First-principles data

When Ca<sub>6</sub>Sn<sub>2</sub>O in #164 is calculated with MACE-MPA-0 (machine-learned potential), the B<sub>0</sub> is 39 GPa.